With optB88-vdW, we obtain for ZrTi2SSe5 (Cm) a density of electronic states g(E) within roughly 0.4 eV on either side of the Fermi level of 0.320 states/eV per atom. Calculations on tetragonal FeCuBaYO$_{5}$ (No. 99) (uniaxial strain ε = +1% along [001]) with GGA-PBEsol (remark: not the ground state) yield a density of electronic states g(E) within roughly 0.2 eV on either side of the Fermi level of 0.229 states/eV per atom, a spin polarisation in the vicinity of the Fermi level of -14.07 %, a maximum spin magnetic moment on a single atom of 3.245 μB, a strain energy of 0.345 meV per atom and an axial stress under uniaxial loading (tensile positive) of 0.929 GPa.